[AM05] LiO2Ta (P-6m2) (remark: doubtful: it includes the strain energy of another functional's geometry): energy relative to the P63/mmc ordering = 624.1 meV atom⁻¹